First-principles data

crystal	case	functional	change in the cell's outward dipole (with the products adsorbed, from the surface before the step) [e Å]
otherwise Cl-passivated Si(001)-(2 × 1) surface	reaction Al(CH3)3(g) → Al(CH3)2* + CH3* (dissociative adsorption) at the two atoms of one dimer (bare Si and bare Si), in-plane supercell area of 2.36 nm²	r²SCAN+rVV10	0.33